Q: What does RPBE ΔSCF on r2SCAN+rVV10 geometries give for a C atom (in C4H11NSi; bonded to 2 H, N and C; one of 2 alike) of reacted SiH3(NEt2) (split into C4H11NSi (on O and Ru) and 2 × H (on Ru)) on (2×2)-O_hcp/Ru(0001) at θ_O = 0.25 (adsorption density 0.99 nm⁻²) (remark: not checked against measurements; other products may be lower)?
A: The core-level C 1s binding-energy shift (relative to C bonded to 2 H, N and C in gaseous SiH3(NEt2), after adding the adsorbate-free surface's work function) is -0.97 eV.